Simulation summary

When [Cu(C6H5O2)(H2O)3]⁺ in aqueous solution (square pyramidal, doublet, ligand bound by 1 phenolic O and 1 phenolic OH, protonated at coordinated phenolic O; ligand, in any protonation state: catecholate) is calculated with B3LYP-D4/C-PCM with 12 explicit outer waters (remark: a structure keeps a stray imaginary mode), the mean bond length from Cu to the ligand's phenolic O is 1.956 Å, the mean bond length from Cu to the ligand's phenolic OH is 2.026 Å, the ⟨r(Cu–OH2)⟩ is 2.096 Å, the number of H-bonds donated by the solute to the outer waters is 7 and the H-bond count with outer waters (solute as acceptor) is 3.
We ran B3LYP-D4/C-PCM with 12 explicit outer waters on [Cu(C6H5O2)(OH)]⁻(aq) (linear, singlet, ligand bound by 1 phenolic O, protonated at phenolic O; ligand, in any protonation state: catecholate) and found that its mean bond length from Cu to the ligand's phenolic O is 1.871 Å, its mean copper–oxygen distance for coordinated OH⁻ is 1.854 Å, its number of H-bonds donated by the solute to the outer waters is 1 and its H-bond count with outer waters (solute as acceptor) is 6.